Simulation summary

GaReSi (P4/nmm) was studied in GGA-PBEsol, where its calculated occupied-unoccupied gap equals 0.123 eV.
Within HSEsol, BiAuLa (P63/mmc) is found to have a calculated occupied-unoccupied gap of 0.000 eV.
Within GGA-PBEsol, a Pd-for-Sc substitution (site 3 of 3) in B-type Sc2O3 (1 out of 12) is found to have a calculated occupied-unoccupied gap of 0.418 eV.
Within r2SCAN meta-GGA, In7P2As3Sb2 (Cm) is found to have a calculated occupied-unoccupied gap of 0.000 eV.
A neutral missing O atom (site 2 of 3) in RuLaBa2O6 (P-1) (simulation box of 30 atoms) was studied in HSE06 hybrid DFT (remark: not the ground state), where its calculated occupied-unoccupied gap equals 0.459 eV, its net spin magnetisation per cell equals 7 μB and its maximum local spin moment equals 1.853 μB.
Within r2SCAN meta-GGA, a neutral missing Se atom (site 2 of 2) in Ge8SSe2Te5 (P1) (simulation box of 48 atoms) is found to have a calculated occupied-unoccupied gap of 0.000 eV.
Within DFT-LDA, a Ga-for-In substitution (site 3 of 5) in ordered InP0.125As0.875 (Amm2) (1 out of 16) is found to have a calculated occupied-unoccupied gap of 0.000 eV.
Within HSE06+D3(BJ), a neutral S interstitial in Sn4GeSSe9 (P1) (30-atom cell) is found to have a calculated occupied-unoccupied gap of 0.000 eV.